DFT results

When an In atom (neighbours O at 2.06, 2.11, 2.17 and 2.18 Å; nearest metal Ga at 3.01 Å; 1.95 Å from the defect) at an O vacancy (charge +1; the missing O was bonded to 3 In; nearest metals In at 1.9 Å, In at 2.0 Å, In at 2.6 Å, Ga at 2.9 Å and In at 3.1 Å) in InGaZnO$_4$ (amorphous, low density, 5.53 g/cm³) is calculated with LAK on r2SCAN geometries (remark: not checked against measurements; a learned potential made the glass; the isotropic part lacks core polarization; this form is never the stable one in HSE06), the isotropic part of the ¹¹⁵In hyperfine tensor is 1382 MHz, the smallest-magnitude eigenvalue of the In-115 hyperfine matrix is 1319 MHz, the ¹¹⁵In HFCC (intermediate-magnitude principal component) is 1324 MHz and the ¹¹⁵In A-tensor principal value (largest by absolute value) is 1503 MHz. We ran LAK on r2SCAN geometries on an In atom (neighbours O at 2.07, 2.08, 2.18, 2.27 and 2.29 Å; nearest metal In at 3.12 Å; 4.51 Å from the defect) at an O vacancy (charge +1; the missing O was bonded to 3 In; nearest metals In at 2.0 Å, In at 2.1 Å, In at 2.5 Å, Zn at 3.4 Å and Ga at 3.5 Å) in amorphous In-Ga-Zn oxide (In:Ga:Zn = 2:3:1) (remark: not checked against measurements; a learned potential made the glass; the isotropic part lacks core polarization; this form is never the stable one in HSE06) and found that its isotropic part of the ¹¹⁵In hyperfine tensor is 130 MHz, its smallest-magnitude eigenvalue of the In-115 hyperfine matrix is 128 MHz, its ¹¹⁵In HFCC (intermediate-magnitude principal component) is 128 MHz and its ¹¹⁵In A-tensor principal value (largest by absolute value) is 133 MHz. We ran HSE06 on r2SCAN geometries on an In atom (neighbours O at 2.11, 2.12, 2.13, 2.16, 2.33 and 2.39 Å; nearest metal Zn at 3.03 Å; 4.4 Å from the defect) at an O vacancy (charge +1; the missing O was bonded to 2 In, 1 Ga and 1 Zn; nearest metals Ga at 1.8 Å, In at 2.0 Å, Zn at 2.4 Å, In at 2.7 Å and In at 3.6 Å) in amorphous oxide with a metal composition of In:Ga:Zn = 5:1:6 (remark: not checked against measurements; a learned potential made the glass; this method's Ga and In couplings were 30 to 70% too small in two measured radicals; the isotropic part lacks core polarization; this form is never the stable one in HSE06) and found that its isotropic part of the ¹¹⁵In hyperfine tensor is 108 MHz, its smallest-magnitude eigenvalue of the In-115 hyperfine matrix is 103 MHz, its ¹¹⁵In HFCC (intermediate-magnitude principal component) is 103 MHz and its ¹¹⁵In A-tensor principal value (largest by absolute value) is 117 MHz. When an In atom (neighbours O at 2.07, 2.09, 2.18, 2.21 and 2.28 Å; nearest metal Zn at 3.08 Å; 5.03 Å from the defect) at an O vacancy (charge +1; the missing O was bonded to 3 In and 2 Zn; nearest metals Zn at 1.8 Å, In at 2.2 Å, In at 2.4 Å, Zn at 2.5 Å and In at 2.7 Å) in indium zinc oxide (amorphous, 1 In per 2 Zn) is calculated with LAK on r2SCAN geometries (remark: not checked against measurements; a learned potential made the glass; it may ionize in a larger cell; the isotropic part lacks core polarization; this form is never the stable one in HSE06), the isotropic part of the ¹¹⁵In hyperfine tensor is 32.3 MHz, the smallest-magnitude eigenvalue of the In-115 hyperfine matrix is 31.7 MHz, the ¹¹⁵In HFCC (intermediate-magnitude principal component) is 32.0 MHz and the ¹¹⁵In A-tensor principal value (largest by absolute value) is 33.1 MHz. We ran r2SCAN on an In atom (neighbours O at 2.09, 2.11, 2.15, 2.17 and 2.23 Å; nearest metal Ga at 3.09 Å; 3.63 Å from the defect) at interstitial H (charge 0; as H on metal; nearest metals Zn at 1.7 Å, In at 2.4 Å, Zn at 3.0 Å, In at 3.2 Å and Zn at 3.2 Å) in amorphous oxide with a metal composition of In:Ga:Zn = 4:2:3 (remark: a learned potential made the glass; the structure isn't a minimum in HSE06; this method's Ga and In couplings were 30 to 70% too small in two measured radicals; the isotropic part lacks core polarization; this form is never the stable one in HSE06) and found that its isotropic part of the ¹¹⁵In hyperfine tensor is -40.7 MHz, its smallest-magnitude eigenvalue of the In-115 hyperfine matrix is -38.3 MHz, its ¹¹⁵In HFCC (intermediate-magnitude principal component) is -41.6 MHz and its ¹¹⁵In A-tensor principal value (largest by absolute value) is -42.3 MHz. We ran r2SCAN on an In atom (neighbours O at 2.08, 2.12, 2.19, 2.19, 2.22 and 2.29 Å; nearest metal In at 3.01 Å; 4.08 Å from the defect) at interstitial H (charge 0; as H on metal; nearest metals In at 2.0 Å, In at 2.1 Å, Zn at 3.1 Å, In at 3.2 Å and In at 3.5 Å) in indium zinc oxide (amorphous, 5 In per 1 Zn) (remark: a learned potential made the glass; the structure isn't a minimum in HSE06; this method's Ga and In couplings were 30 to 70% too small in two measured radicals; the isotropic part lacks core polarization; this form is never the stable one in HSE06) and found that its isotropic part of the ¹¹⁵In hyperfine tensor is -72.9 MHz, its smallest-magnitude eigenvalue of the In-115 hyperfine matrix is -63.1 MHz, its ¹¹⁵In HFCC (intermediate-magnitude principal component) is -76.7 MHz and its ¹¹⁵In A-tensor principal value (largest by absolute value) is -78.8 MHz. We ran LAK on r2SCAN geometries on an In atom (neighbours O at 2.04, 2.10, 2.11 and 2.18 Å; nearest metal Zn at 2.92 Å; 2.57 Å from the defect) at an O vacancy (charge +1; the missing O was bonded to 3 In and 1 Zn; nearest metals In at 2.1 Å, Zn at 2.2 Å, In at 2.2 Å, In at 2.6 Å and Ga at 3.3 Å) in amorphous oxide with a metal composition of In:Ga:Zn = 2:1:1 (remark: not checked against measurements; a learned potential made the glass; it may ionize in a larger cell; the isotropic part lacks core polarization; this form is never the stable one in HSE06) and found that its isotropic part of the ¹¹⁵In hyperfine tensor is 213 MHz, its smallest-magnitude eigenvalue of the In-115 hyperfine matrix is 210 MHz, its ¹¹⁵In HFCC (intermediate-magnitude principal component) is 212 MHz and its ¹¹⁵In A-tensor principal value (largest by absolute value) is 217 MHz. We ran r2SCAN on an In atom (neighbours O at 2.07, 2.08, 2.12, 2.14 and 2.39 Å; nearest metal Ga at 3.14 Å; 5.3 Å from the defect) at an O vacancy (charge +1; the missing O was bonded to 1 In and 2 Ga; nearest metals Ga at 1.7 Å, In at 1.9 Å, Ga at 2.3 Å, In at 2.7 Å and Ga at 3.5 Å) in amorphous In-Ga oxide (In:Ga = 1:2) (remark: not checked against measurements; a learned potential made the glass; this method's Ga and In couplings were 30 to 70% too small in two measured radicals; the isotropic part lacks core polarization; this form is never the stable one in HSE06) and found that its isotropic part of the ¹¹⁵In hyperfine tensor is 70.2 MHz, its smallest-magnitude eigenvalue of the In-115 hyperfine matrix is 68.9 MHz, its ¹¹⁵In HFCC (intermediate-magnitude principal component) is 69.2 MHz and its ¹¹⁵In A-tensor principal value (largest by absolute value) is 72.4 MHz.